Computed values

| formula | space group | functional | remark | θD from the mean sound velocity [K] |
|---|---|---|---|---|
| palladium(II) sulfide | P6_3mc | MACE-MPA-0 (machine-learned potential) | doubtful: it relaxed to a cell whose proportions differ from the given one's by over 8% | 124.5 |
| AlMg | P-6m2 | MEAM (force field) | - | 403.5 |